{"formula": "rhabdophane-type LaPO4", "case": "substitutional germanium on the phosphorus site (GeP), on 1 of 6 sublattice sites", "xc": "HSE", "total spin moment per cell [Bohr magnetons]": 1, "max. atomic spin moment ms [Bohr magnetons]": 0.196}